Calculated properties

crystal	symmetry	case	functional	remark	result
HfZrO4	Pc	vacancy of O next to interstitial H, polar orthorhombic phase, Hf and Zr in alternate (001) planes, charge +1, on the O site with 2 Hf at 2.04 to 2.14 Å and 1 Zr at 2.17 Å	r2SCAN meta-GGA	such values missed their lab check, which had only other elements; the H fills the vacancy	initial-state Zr 3d binding-energy shift from the perfect crystal (one atom 2.3 Å from the defect's centre) 0.21 eV; initial-state Zr 3d binding-energy shift from the perfect crystal (one atom 3.2 Å from the defect's centre) 0.11 eV
monoclinic ZrO2	P2_1/c	interstitial O adjacent to interstitial O (O_i–O_i), charge -2	r2SCAN meta-GGA	such values missed their lab check, which had only other elements	initial-state Zr 3d binding-energy shift from the perfect crystal (one atom 2.3 Å from the defect's centre, the 3rd highest in value of 3 sorts there) -0.49 eV; initial-state Zr 3d binding-energy shift from the perfect crystal (one atom 2.3 Å from the defect's centre, the 2nd highest in value of 3 sorts there) -0.31 eV; initial-state Zr 3d binding-energy shift from the perfect crystal (one atom 2.3 Å from the defect's centre, the highest in value of 3 sorts there) -0.17 eV; initial-state Zr 3d binding-energy shift from the perfect crystal (one atom 2.9 Å from the defect's centre) -0.11 eV; initial-state Zr 3d binding-energy shift from the perfect crystal (one atom 4.6 Å from the defect's centre) -0.50 eV
zircon (ZrSiO4)	-	P-on-Si substitution (P_Si), charge +1	r2SCAN meta-GGA	such values missed their lab check, which had only other elements	initial-state Zr 3d binding-energy shift from the perfect crystal (mean over 2 atoms 3.0 Å from the defect's centre) 0.43 eV; initial-state Zr 3d binding-energy shift from the perfect crystal (mean over 2 atoms 3.7 Å from the defect's centre) 0.39 eV